| formula | symmetry | system | theory | remark | result |
|---|---|---|---|---|---|
| Ga3B4P7 | I-4m2, no. 119 | - | AM05 | - | hole mass (harmonic mean over directions) 0.247 m_e |
| La3AlS6 | P3m1, no. 156 | - | GGA-PBEsol | - | hole mass (harmonic mean over directions) 0.909 m_e |
| Ba3Sr2N2S2 | Cm, no. 8 | - | GGA-PBEsol | doubtful | hole mass (harmonic mean over directions) 2.400 m_e |
| In2B3N5 | I-4m2, no. 119 | - | DFT-LDA | doubtful | hole mass (harmonic mean over directions) 0.457 m_e |
| NaAgGa2O4 | R-3m, no. 166 | 1/1 SL | GGA-PBEsol | doubtful: the gap is so narrow that the bands may be inverted | hole mass (harmonic mean over directions) 2.553 m_e |
| Sr4B2O6BrCl | P3m1, no. 156 | - | HLE16 | - | hole mass (harmonic mean over directions) 1.859 m_e |
| In2GaBSbP3 | Pmm2 | - | r²SCAN | - | hole mass (harmonic mean over directions) 0.191 m_e; highest zone-centre vibration of the computed cell 561.7 cm⁻¹; energy of mixing from In2GaBSb4 and In2GaBP4 in the Pmm2 structure 3.425 meV/atom |
| Cs2PdH3Cl | Amm2, no. 38 | - | AM05 | - | hole mass (harmonic mean over directions) 1.344 m_e |
| Mg2SnGeN4 | I-4 | - | AK13 | - | hole mass (harmonic mean over directions) 0.937 m_e |
| Cs2CaH2F2 | I4/mmm, no. 139 | - | r²SCAN | - | hole mass (harmonic mean over directions) 1.351 m_e |
| KRbNaInF6 | F-43m, no. 216 | - | PBEsol+D3 | doubtful | hole mass (harmonic mean over directions) 3.175 m_e |
| Sr2SiGeO6 | P2_1, no. 4 | - | r²SCAN | - | hole mass (harmonic mean over directions) 4.490 m_e; shear modulus (Hill average) 33.28 GPa; Young's modulus (Hill average) 84.59 GPa; Poisson's ratio (Hill average) 0.271; longitudinal speed of sound in a polycrystal 5.010 km/s |
| Mg2ZnIn2Se6 | P1, no. 1 | - | LDA+U | - | hole mass (harmonic mean over directions) 0.370 m_e |
| NaCdP | F-43m, no. 216 | - | r²SCAN | - | hole mass (harmonic mean over directions) 0.142 m_e |
| Cd2GeSiP4 | I-4, no. 82 | - | SOGGA | - | hole mass (harmonic mean over directions) 0.241 m_e |
| GaB4As2P2Sb | P1 | - | DFT-LDA | - | hole mass (harmonic mean over directions) 0.255 m_e |
| CaMgS2 | P4/mmm, no. 123 | - | TASK | - | hole mass (harmonic mean over directions) 0.557 m_e |
| Cs2SrCdCl6 | Fm-3m, no. 225 | - | r²SCAN | doubtful | hole mass (harmonic mean over directions) 1.875 m_e |
| YInSe3 | P3m1, no. 156 | - | mBEEF | - | hole mass (harmonic mean over directions) 0.719 m_e |
| Mg2Al3InSe8 | R-3m, no. 166 | - | r²SCAN | doubtful | hole mass (harmonic mean over directions) 1.162 m_e |
| CsNa2CuO2 | I4/mmm, no. 139 | - | GAM | doubtful | hole mass (harmonic mean over directions) 2.983 m_e |
| NaHg2AlS4 | I-42m, no. 121 | - | GGA-PBEsol | - | hole mass (harmonic mean over directions) 0.617 m_e; shear modulus (Hill average) 14.66 GPa; Young's modulus (Hill average) 40.04 GPa; elastic constant C11 72.73 GPa; elastic constant C12 47.32 GPa |
| MgZnSn2Se3Te | Cm, no. 8 | - | HSE12s | - | hole mass (harmonic mean over directions) 0.292 m_e |
| Co4P4Se3S | R3 | - | r²SCAN | - | hole mass (harmonic mean over directions) 0.440 m_e; highest zone-centre vibration of the computed cell 437.6 cm⁻¹; energy of mixing from CoPS and CoPSe in the P213 structure 10.70 meV/atom |